First-principles data

compound  case  functional  remark  E_B of occupied level 37 (numbered from the HOMO, degenerate levels grouped) [eV]
gaseous CoCl(tmeda)  name: chloro(tetramethylethylenediamine)cobalt  G0W0@ωB97X-D3(BJ)//ωB97X-D3(BJ)  not checked against measurements  29.8